DFT results

With transition-state theory on r2SCAN+rVV10, we obtain for the reaction [C4H9S]* + Cu(hfac)2 → hfac* + [C4H9S]Cu(hfac) (Cu(hfac)2 = bis(hexafluoroacetylacetonato)copper) at a full inhibitor layer of butanethiol (bound by BuSH → C4H9S* + ½ H2; 6.1 per nm²), less one molecule per cell, on pristine Cu(111) (in-plane cell area 1.48 nm², pressure of the gas 10 Pa) (remark: not checked against measurements; a surface atom is drawn up, over an unknown barrier; from a constrained structure, not a true saddle; the adsorbed precursor is ionized, so this holds only at about one per cell; the separated products may be too high; with estimated vibrations) a lg(r_net / s⁻¹) per site, competing pathways excluded, T = 150 °C of -16.9, a lg(r_net / s⁻¹) per site, competing pathways excluded, T = 250 °C of -13.9 and a lg(r_net / s⁻¹) per site, competing pathways excluded, T = 350 °C of -11.8.
Calculations on the reaction O-H* + Mo(NtBu)2(NMe2)2 → O-Mo(NtBu)2(NMe2)* + HNMe2 (with further changes of bonds; Mo(NtBu)2(NMe2)2 = bis(tert-butylimido)bis(dimethylamido)molybdenum) on O-terminated TiN(111) with 1 ML O on the sites of the next N layer and H on 1/3 of the O atoms (1.62 nm² surface unit cell) with optB88-vdW//r2SCAN+rVV10 (remark: not checked against measurements; a structure isn't fully relaxed; other bonds change too) yield a final-state energy with products adsorbed, relative to reactants at infinite separation of -2.77 eV and a by-product desorption energy of 0.77 eV.
Calculations on the reaction O-H* + Hf(NMe2)4 → O-Hf(NMe2)3* + HNMe2 (Hf(NMe2)4 = tetrakis(dimethylamido)hafnium) at a full inhibitor layer of CF3C2H4SH (bound by CF3C2H4SH + OH* → C3H4SF3* + H2O; 3.3 per nm²) on amorphous HfO2 with 6.7 OH per 100 Å² of surface (in-plane cell area 1.19 nm², pressure of the gas 10 Pa) with transition-state theory on HSE06-D3(BJ)//r2SCAN+rVV10 (remark: not checked against measurements; an unconfirmed saddle; one patch of a glass that a learned potential made; with estimated vibrations) yield an Arrhenius parameter E_a for the rate constant from the adsorbed state at 250 °C of 0.89 eV, a common logarithm of the forward reaction rate coefficient (per second, from the adsorbed state) at 250 °C of -1.4, a log10 of the rate constant of the reverse reaction in s⁻¹ at 250 °C of 10.5 and a log10 of the reactive sticking probability at 250 °C of -13.7.
Calculations on the reaction [C6H5N]H* + Hf(NEtMe)4 → [C6H5N]Hf(NEtMe)3* + HNEtMe (Hf(NEtMe)4 = tetrakis(ethylmethylamido)hafnium) at a full inhibitor layer of aniline (bound by aniline → C6H6N* + ½ H2; 2.7 per nm²) on pristine W(110) (in-plane cell area 1.48 nm², pressure of the gas 10 Pa) with transition-state theory on rev-vdW-DF2//r2SCAN+rVV10 (remark: not checked against measurements; with estimated vibrations) yield a lg(r_net / s⁻¹) per site, competing pathways excluded, T = 150 °C of -5.4, a lg(r_net / s⁻¹) per site, competing pathways excluded, T = 250 °C of -5.8 and a lg(r_net / s⁻¹) per site, competing pathways excluded, T = 350 °C of -6.0.
Calculations on H2O adsorbed on a full inhibitor layer of butylphosphonic acid (bound by BuPO3H2 + H* → PC4H10O3* + H2; 5.1 per nm²) on H/Si(100)-(2×1) at one H per dimer atom (1.18 nm² surface unit cell) with transition-state theory on ωB97M-V//r2SCAN+rVV10 (remark: r2SCAN+rVV10 missed its lab check on layers' densities and losses) yield an Arrhenius activation energy for molecular desorption (250 °C) of 0.36 eV, a log10(k_des/s⁻¹) for molecular desorption at 150 °C of 11.9 and a log10(k_des/s⁻¹) for molecular desorption at 250 °C of 12.8.
Calculations on dicarbonyl(cyclopentadienyl)(ethyl)ruthenium adsorbed on OH-covered wurtzite CoO(0001) (5.7 bridging OH/nm²) as a model for the native oxide on Co (in-plane cell area 1.40 nm², pressure of the gas 10 Pa) with transition-state theory on HSE06-D3(BJ)//r2SCAN+rVV10 (remark: not checked against measurements) yield a log10 of the equilibrium fractional coverage by the intact molecule at 250 °C, ignoring reactions of -6.6.
Calculations on the reaction MoF6 → MoF5* + F* at a full inhibitor layer of butanal (bound by butanal → C4H7O* + ½ H2; 5.9 per nm²) on bare Mo(110) (1.54 nm² cell, gas at 10 Pa) with transition-state theory on rev-vdW-DF2//r2SCAN+rVV10 (remark: not checked against measurements; each molecule is taken to wait as the bound ion; from a constrained structure, not a true saddle; the inhibitors move aside, over an unknown barrier; the top may be a constrained point on the way into the layer; with estimated vibrations) yield a log10 of the rate constant of the reverse reaction in s⁻¹ at 400 °C of 5.5.
With transition-state theory on optB88-vdW//r2SCAN+rVV10, we obtain for the reaction Ru(tmm)(CO)3 → C7H5O3Ru* + H* (by C-H scission; Ru(tmm)(CO)3 = tricarbonyl(trimethylenemethane)ruthenium) at a full inhibitor layer of 1-octanethiol (bound by OctSH → C8H17S* + ½ H2; 5.7 per nm²), less one molecule per cell, on pristine Ru(0001) (in-plane cell area 1.57 nm², pressure of the gas 10 Pa) (remark: not checked against measurements; a higher saddle may lie on the way; assumes that the H is carried off; from a constrained structure, not a true saddle; the inhibitors move aside, over an unknown barrier; the reference layer relaxed to a lower form; the top may be a constrained point on the way into the layer; with estimated vibrations) a lg(r_net / s⁻¹) per site, competing pathways excluded, T = 150 °C of -14.1, a lg(r_net / s⁻¹) per site, competing pathways excluded, T = 250 °C of -11.8 and a lg(r_net / s⁻¹) per site, competing pathways excluded, T = 350 °C of -10.1.
Calculations on the reaction Mo(PhEt)(PhEt·H)* + H2 → MoH(PhEt)(PhEt·H)* + H* (with that H on an atom that held the fragment) on β-Si3N4(0001) with 6.0 OH and 6.0 NH per nm², carrying the product of O-H* + Mo(PhEt)2 → O-Mo(PhEt)(PhEt·H)* (1.50 nm² surface unit cell) with ωB97M-V//r2SCAN+rVV10 (remark: not checked against measurements; a product has no bond to the surface, and might desorb; other bonds change too; the reference surface relaxed to a lower form; the slab has a lower form; the surface rearranged as it relaxed) yield a final-state energy with products adsorbed, relative to reactants at infinite separation of -0.57 eV.
Calculations on dicarbonyl(cyclopentadienyl)cobalt adsorbed on a full inhibitor layer of acetic acid (bound by AcOH + OH* → C2H3O2* + H2O; 3.4 per nm²) on amorphous SiO2 with 4.1 OH per nm² (1.45 nm² cell, gas at 10 Pa) with transition-state theory on HSE06-D3(BJ)//r2SCAN+rVV10 (remark: not checked against measurements; one patch of a glass that a learned potential made; the slab has a lower form; with estimated vibrations) yield a log10 of the equilibrium fractional coverage by the intact molecule at 250 °C, ignoring reactions of -7.7.
Calculations on the reaction [C6H5N]H* + InMe3 → [C6H5N]InMe2* + CH4 (InMe3 = trimethylindium) at a full inhibitor layer of aniline (bound by aniline + OH* → C6H6N* + H2O; 4.5 per nm²), less one molecule per cell, on amorphous Al2O3 with 7.2 OH per 100 Å² of surface (in-plane cell area 1.11 nm², pressure of the gas 10 Pa) with transition-state theory on ωB97M-V//r2SCAN+rVV10 (remark: not checked against measurements; one patch of a glass that a learned potential made; the slab has a lower form; with estimated vibrations) yield an Arrhenius parameter E_a for the rate constant from the adsorbed state at 250 °C of 1.65 eV, a common logarithm of the forward reaction rate coefficient (per second, from the adsorbed state) at 250 °C of -1.2, a log10 of the rate constant of the reverse reaction in s⁻¹ at 250 °C of -1.5 and a log10 of the reactive sticking probability at 250 °C of -10.2.
With HSE06-D3(BJ)//r2SCAN+rVV10, we obtain for the reaction C4H10O3P* + H2O → BuPO3H2 + OH* at a full inhibitor layer of butylphosphonic acid (bound by BuPO3H2 + OH* → PC4H10O3* + H2O; 3.4 per nm²) on native oxide of molybdenum, modeled as amorphous MoO3 with 4.1 OH per nm² (1.46 nm² surface unit cell) (remark: r2SCAN+rVV10 missed its lab check on layers' densities and losses; from a constrained structure, not a true saddle; one patch of a glass that a learned potential made) an energy barrier with respect to the adsorbed state of 1.12 eV and a transition-state energy relative to the separated reactants of 0.70 eV.
Calculations on tricarbonyl(trimethylenemethane)ruthenium adsorbed on a full inhibitor layer of ethanol (bound by EtOH + OH* → C2H5O* + H2O; 4.5 per nm²) on hydroxylated monoclinic ZrO2(-111), with 4.5 bridging OH per nm² (1.33 nm² cell) with ωB97M-V//r2SCAN+rVV10 (remark: not checked against measurements) yield an adsorption energy of the intact molecule, negative when bound of -0.61 eV.
With rev-vdW-DF2//r2SCAN+rVV10, we obtain for the reaction C4H9S* → C4H8 + SH* at a full inhibitor layer of butanethiol (bound by BuSH → C4H9S* + ½ H2; 5.4 per nm²) on pristine Pt(111) (1.67 nm² surface unit cell) (remark: r2SCAN+rVV10 missed its lab check on layers' densities and losses; a higher saddle may lie on the way; the reference surface relaxed to a lower form) a ΔE‡ of 1.61 eV.
Calculations on the reaction MoO2Cl2 → MoOCl2* + O* on NiSi(010) (bare, space group Pnma, shortest axis b) (in-plane cell area 1.13 nm², pressure of the gas 10 Pa) with transition-state theory on r2SCAN+rVV10 (remark: this method missed its lab check on sticking probabilities; a structure isn't fully relaxed; includes a rearrangement of the surface; other bonds change too; the adsorbed molecule has a nearly broken bond; the product can fall back, so it assumes a further step that takes 1 s; the slab has a lower form) yield a lg(r_net / s⁻¹) per site, competing pathways excluded, T = 150 °C of -15.0, a lg(r_net / s⁻¹) per site, competing pathways excluded, T = 250 °C of -12.3, a lg(r_net / s⁻¹) per site, competing pathways excluded, T = 350 °C of -10.4 and a lg(r_net / s⁻¹) per site, competing pathways excluded, T = 450 °C of -9.1.